wurtzite AlN (P63mc), carbon-zinc pair (CN–ZnAl), minimum-energy configuration at every charge state / hybrid DFT (HSE06) (remark: the pair may not be bound; not checked against measurements) / CTL (-1/-2) referenced to the valence band edge, cell volume changed hydrostatically by -1.5%: 2.958 eV / CTL (-1/-2) referenced to the valence band edge, cell volume changed hydrostatically by +1.5%: 2.912 eV / (-1/-2) charge transition level above the VBM at -2% biaxial strain in the (001) plane: 3.090 eV / (-1/-2) charge transition level above the VBM at +2% biaxial strain in the (001) plane: 2.713 eV / ε(-1/-2) − E_VBM under [100] uniaxial stress at -1% strain: 2.972 eV / ε(-1/-2) − E_VBM under [100] uniaxial stress at +1% strain: 2.898 eV
HfZrO4 (Pc), lanthanum-magnesium pair (LaHf–MgHf), chemically ordered alloy, most stable configuration at every charge state / hybrid DFT (HSE06) (remark: the pair may not be bound; its two charges lie on unlike sites or axes; not checked against measurements) / CTL (-1/-3) referenced to the valence band edge, cell volume changed hydrostatically by -1.5%: 1.782 eV / CTL (-1/-3) referenced to the valence band edge, cell volume changed hydrostatically by +1.5%: 1.704 eV / (-1/-3) charge transition level above the VBM at -2% biaxial strain in the (001) plane: 1.863 eV / (-1/-3) charge transition level above the VBM at +2% biaxial strain in the (001) plane: 1.645 eV / ε(-1/-3) − E_VBM under [100] uniaxial stress at -1% strain: 1.762 eV / ε(-1/-3) − E_VBM under [100] uniaxial stress at +1% strain: 1.714 eV
α-Al2O3, yttrium-zinc pair (YAl–ZnAl), minimum-energy configuration at every charge state / hybrid DFT (HSE06) (remark: the supercell may bias an open shell's anisotropy; its two charges lie on unlike sites or axes; not checked against measurements) / CTL (0/-1) referenced to the valence band edge, cell volume changed hydrostatically by -1.5%: 1.311 eV / CTL (0/-1) referenced to the valence band edge, cell volume changed hydrostatically by +1.5%: 1.232 eV / (0/-1) charge transition level above the VBM at -2% biaxial strain in the (001) plane: 1.247 eV / (0/-1) charge transition level above the VBM at +2% biaxial strain in the (001) plane: 1.106 eV / thermodynamic transition level (0/-1) relative to the valence band maximum, uniaxial stress along [100] giving -1% strain, energetically preferred orientation: 1.272 eV / thermodynamic transition level (0/-1) relative to the valence band maximum, uniaxial stress along [100] giving +1% strain, energetically preferred orientation: 1.255 eV
diamond cubic Si (Fd-3m), selenium-tin pair (SeSi–SnSi), minimum-energy configuration at every charge state / hybrid DFT (HSE06) / CTL (+1/0) referenced to the valence band edge, cell volume changed hydrostatically by -1.5%: 0.917 eV / CTL (+1/0) referenced to the valence band edge, cell volume changed hydrostatically by +1.5%: 0.945 eV / charge transition level ε(+1/0) relative to the VBM at -2% biaxial strain in the (001) plane, most favorable defect orientation: 0.783 eV / charge transition level ε(+1/0) relative to the VBM at +2% biaxial strain in the (001) plane, most favorable defect orientation: 0.752 eV / thermodynamic transition level (+1/0) relative to the valence band maximum, uniaxial stress along [110] giving -1% strain, energetically preferred orientation: 0.843 eV / thermodynamic transition level (+1/0) relative to the valence band maximum, uniaxial stress along [110] giving +1% strain, energetically preferred orientation: 0.884 eV
4H-SiC, aluminum-vacancy pair (AlSi–VC), minimum-energy configuration at every charge state / hybrid DFT (HSE06) (remark: the spin is unsure; not checked against measurements) / CTL (0/-1) referenced to the valence band edge, cell volume changed hydrostatically by -1.5%: 2.416 eV / CTL (0/-1) referenced to the valence band edge, cell volume changed hydrostatically by +1.5%: 2.441 eV / (0/-1) charge transition level above the VBM at -2% biaxial strain in the (001) plane: 2.220 eV / (0/-1) charge transition level above the VBM at +2% biaxial strain in the (001) plane: 2.412 eV / thermodynamic transition level (0/-1) relative to the valence band maximum, uniaxial stress along [100] giving -1% strain, energetically preferred orientation: 2.294 eV / thermodynamic transition level (0/-1) relative to the valence band maximum, uniaxial stress along [100] giving +1% strain, energetically preferred orientation: 2.384 eV
cubic GaAs, nitrogen-vacancy pair (NAs–VGa), minimum-energy configuration at every charge state / hybrid DFT (HSE06) (remark: the spin is unsure) / CTL (-1/-2) referenced to the valence band edge, cell volume changed hydrostatically by -1.5%: 0.440 eV / CTL (-1/-2) referenced to the valence band edge, cell volume changed hydrostatically by +1.5%: 0.445 eV / charge transition level ε(-1/-2) relative to the VBM at +2% biaxial strain in the (001) plane, most favorable defect orientation: 0.299 eV / thermodynamic transition level (-1/-2) relative to the valence band maximum, uniaxial stress along [110] giving -1% strain, energetically preferred orientation: 0.378 eV / thermodynamic transition level (-1/-2) relative to the valence band maximum, uniaxial stress along [110] giving +1% strain, energetically preferred orientation: 0.420 eV
monoclinic Ga2O3, hafnium-nitrogen pair (HfGa–NO), minimum-energy configuration at every charge state / hybrid DFT (HSE06) (remark: the pair may not be bound; the supercell may bias an open shell's anisotropy; its two charges lie on unlike sites or axes; not checked against measurements) / CTL (+1/0) referenced to the valence band edge, cell volume changed hydrostatically by -1.5%: 1.706 eV / CTL (+1/0) referenced to the valence band edge, cell volume changed hydrostatically by +1.5%: 1.696 eV / (+1/0) charge transition level above the VBM at -2% biaxial strain in the (001) plane: 1.646 eV / (+1/0) charge transition level above the VBM at +2% biaxial strain in the (001) plane: 1.674 eV / ε(+1/0) − E_VBM under [100] uniaxial stress at -1% strain: 1.688 eV / ε(+1/0) − E_VBM under [100] uniaxial stress at +1% strain: 1.711 eV
monoclinic ZrO2 (P21/c), Cl on O's site next to La on Zr's site, in its lowest form at each charge / hybrid DFT (HSE06) (remark: its two charges lie on unlike sites or axes; not checked against measurements) / CTL (+2/0) referenced to the valence band edge, cell volume changed hydrostatically by -1.5%: 0.723 eV / CTL (+2/0) referenced to the valence band edge, cell volume changed hydrostatically by +1.5%: 0.793 eV / (+2/0) charge transition level above the VBM at +2% biaxial strain in the (001) plane: 0.632 eV / ε(+2/0) − E_VBM under [100] uniaxial stress at -1% strain: 0.744 eV / ε(+2/0) − E_VBM under [100] uniaxial stress at +1% strain: 0.768 eV